HSE06 predicts that aluminum in an interstitial position in galena (lead sulfide) (#225) (chemical potentials referenced to the elemental phases) (remark: a lower state may be missing; not checked against measurements) has a formation energy with Fermi level in mid gap of -0.26 eV, a most stable charge with Fermi level in mid gap of 3 e and a formation energy with Fermi level at valence band top (charge +3) of -1.46 eV.

r2SCAN with HSE06 band edges gives zirconium substituting for zinc in ordered Mg0.125Zn0.875Se (#216) (ordered alloy, 4b site with 4 Se nearest neighbors at an average distance of 2.47 Å, chemical potentials set to those of the pure elements) (remark: not checked against measurements) a formation energy with Fermi level in mid gap of -0.16 eV and a most stable charge with Fermi level in mid gap of 2 e.

HSE06 predicts that K on Hf's site in HfZrO4 (P21) (an ordered alloy, with the pure elements as reservoirs) (remark: a hybrid suits this metal reservoir poorly; not checked against measurements) has a formation energy with Fermi level in mid gap of 8.58 eV, a most stable charge with Fermi level in mid gap of -3 e, a formation energy with Fermi level at valence band top (charge +2) of 10.53 eV, a formation energy with Fermi level at valence band top (charge +1) of 11.26 eV, a formation energy with Fermi level at valence band top (charge -1) of 13.87 eV and a formation energy with Fermi level at valence band top (charge -3) of 17.18 eV.

rev-vdW-DF2 with HSE06 band edges predicts that Y on Ga's site in GaAlSb2 (P-4m2) (an ordered alloy, with the pure elements as reservoirs) (remark: not checked against measurements) has a formation energy with Fermi level in mid gap of 0.07 eV and a most stable charge with Fermi level in mid gap of 0.00 e.

rev-vdW-DF2 with HSE06 band edges predicts that interstitial Mo in GaAl3P4 (P-43m) (an ordered alloy, with the pure elements as reservoirs) (remark: a lower state may be missing; not checked against measurements) has a formation energy with Fermi level in mid gap of 3.03 eV and a most stable charge with Fermi level in mid gap of 0.00 e.

r2SCAN with HSE06 band edges gives fluorine substituting for oxygen in ordered Mg0.5Zn0.5O (#26) (ordered alloy, 2a site coordinated by 2 Mg and 2 Zn at an average distance of 1.98 Å, chemical potentials set to those of the pure elements) (remark: not checked against measurements) a formation energy with Fermi level in mid gap of -1.42 eV and a most stable charge with Fermi level in mid gap of 1 e.

HSE06 predicts that titanium in an interstitial position in ordered ZnSe0.25S0.75 (#215) (ordered alloy, chemical potentials referenced to the elemental phases) (remark: a lower state may be missing; a hybrid suits this metal reservoir poorly; not checked against measurements) has a formation energy with Fermi level in mid gap of 0.91 eV, a most stable charge with Fermi level in mid gap of 2 e, a formation energy with Fermi level at valence band top (charge +3) of -2.42 eV, a formation energy with Fermi level at valence band top (charge +2) of -2.12 eV and a formation energy with Fermi level at valence band top (charge +1) of -0.24 eV.

HSE06 predicts that Te on Sb's site in Al8SbAs7 (F-43m) (an ordered alloy, with the pure elements as reservoirs) (remark: not checked against measurements) has a formation energy with Fermi level in mid gap of -0.58 eV, a most stable charge with Fermi level in mid gap of 1 e and a formation energy with Fermi level at valence band top (charge +1) of -1.42 eV.